DFT results

ωB97M-V//ωB97X-D3(BJ) predicts that gaseous GeCl has a ground-state spin multiplicity of 2.
ωB97M-V//ωB97X-D3(BJ) gives gaseous Hf(MeCp) (name: (methylcyclopentadienyl)hafnium) a spin multiplicity of the ground state of 2.
ωB97M-V//ωB97X-D3(BJ) predicts that gaseous MoF2Cl⁻ (anion of: chlorodifluoromolybdenum) has a spin multiplicity of the ground state of 5.
ωB97M-V//ωB97X-D3(BJ) predicts that gaseous Zn(OSiH3)⁺ (cation of: (siloxo)zinc) (remark: the ion is at best metastable) has a spin multiplicity of the ground state of 1.
ωB97M-V//ωB97X-D3(BJ) predicts that gaseous Sb(SiH3)⁻ (anion of: (silyl)antimony) has a spin multiplicity of the ground state of 2.
ωB97M-V//ωB97X-D3(BJ) predicts that gaseous MoOCl(NMe2)⁺ (cation of: chloro(dimethylamido)oxomolybdenum) has a spin multiplicity of the ground state of 2.
ωB97M-V//ωB97X-D3(BJ) gives gaseous WOF⁻ (anion of: fluorooxotungsten) (remark: a ground state's spin is unsure) a spin multiplicity of the ground state of 3.
ωB97M-V//ωB97X-D3(BJ) predicts that gaseous NtBu (name: tert-butylnitrene) has a spin multiplicity of the ground state of 3.
ωB97M-V//ωB97X-D3(BJ) predicts that gaseous Fe(dmbd)⁺ (cation of: (2,3-dimethylbutadiene)iron) has a spin multiplicity of the ground state of 4.
ωB97M-V//PBE0-D3(BJ) predicts that gaseous Fe(dmap)2 (dmap: 1-dimethylamino-2-propoxo) (remark: a ground state's spin is unsure) has a ground-state spin multiplicity of 5.
ωB97M-V//ωB97X-D3(BJ) predicts that gaseous IrMe3⁻ (anion of: trimethyliridium) has a spin multiplicity of the ground state of 2.
ωB97M-V//ωB97X-D3(BJ) gives gaseous ZrMe3⁻ (anion of: trimethylzirconium) a spin multiplicity of the ground state of 1.
ωB97M-V//ωB97X-D3(BJ) predicts that gaseous MoCp(allyl)⁻ (anion of: (allyl)(cyclopentadienyl)molybdenum) (remark: a ground state's spin is unsure) has a spin multiplicity of the ground state of 2.
ωB97M-V//ωB97X-D3(BJ) predicts that gaseous CoH2⁺ (rearranged, cation of: cobalt dihydride) has a spin multiplicity of the ground state of 3.
ωB97M-V//ωB97X-D3(BJ) gives gaseous MoCpH(CO) (name: carbonyl(cyclopentadienyl)hydridomolybdenum) a spin multiplicity of the ground state of 1.
ωB97M-V//ωB97X-D3(BJ) gives gaseous TiOI⁺ (cation of: iodooxotitanium) a spin multiplicity of the ground state of 1.